{"formula": "Ga3Ti5O", "sg": "P6_3/mcm, hexagonal", "case": "(10-10)-oriented surface", "xc": "DFT (r2SCAN)", "surface energy [J/m^2]": 2.0}
{"formula": "ZnPt3B", "sg": "Cmcm, orthorhombic", "case": "(010)-oriented surface", "xc": "DFT (r2SCAN)", "surface energy [J/m^2]": 1.4}
{"formula": "BiLaCaSrO6", "sg": "P2_1, monoclinic", "case": "(11-2)-oriented surface", "xc": "DFT (r2SCAN)", "remark": "may be polar", "surface energy [J/m^2]": 1.2}
{"formula": "Ti11O18", "sg": "P1", "case": "(12-3) surface", "xc": "DFT (r2SCAN)", "surface energy [J/m^2]": 1.3}
{"formula": "Ru2ThSi2", "sg": "I4/mmm, tetragonal", "case": "(001)-oriented surface", "xc": "r2SCAN+rVV10", "surface energy [J/m^2]": 1.9}
{"formula": "FeZr6Te2", "sg": "P-62m, hexagonal", "case": "(21-30)-oriented surface", "xc": "DFT (r2SCAN)", "surface energy [J/m^2]": 1.3}
{"formula": "ordered Sr0.25Ca0.75O", "sg": "Pm-3m, cubic", "case": "(110)-oriented surface", "xc": "DFT (r2SCAN)", "surface energy [J/m^2]": 1.1}
{"formula": "Ca4SmO(BO3)3", "sg": "Cm", "case": "(010) surface", "xc": "DFT (r2SCAN)", "surface energy [J/m^2]": 2.2}
{"formula": "Ni2PdSe2", "sg": "I4/mmm", "case": "(110) surface", "xc": "DFT (r2SCAN)", "surface energy [J/m^2]": 0.9}
{"formula": "In2Ce2Ba4O11", "sg": "Pm, monoclinic", "case": "(12-1)-oriented surface", "xc": "DFT (r2SCAN)", "remark": "may be polar", "surface energy [J/m^2]": 0.9}
{"formula": "HfTi5N4", "sg": "C2/m", "case": "(100) surface", "xc": "DFT (r2SCAN)", "surface energy [J/m^2]": 1.7}
{"formula": "GaCo8Fe4Si3", "sg": "R-3m, rhombohedral", "case": "(11-23)-oriented surface", "xc": "DFT (r2SCAN)", "surface energy [J/m^2]": 2.5}
{"formula": "NdCu4Ag", "sg": "F-43m", "case": "(311) surface", "xc": "DFT (r2SCAN)", "surface energy [J/m^2]": 1.4}
{"formula": "Be2Co3Lu", "sg": "P6/mmm, hexagonal", "case": "(11-21)-oriented surface", "xc": "DFT (r2SCAN)", "surface energy [J/m^2]": 2.3}
{"formula": "In2IrPr", "sg": "Cmcm, orthorhombic", "case": "(130)-oriented surface", "xc": "DFT (r2SCAN)", "surface energy [J/m^2]": 1.0}
{"formula": "Zn3Ag2Sm", "sg": "P6/mmm, hexagonal", "case": "(10-11)-oriented surface", "xc": "DFT (r2SCAN)", "surface energy [J/m^2]": 1.2}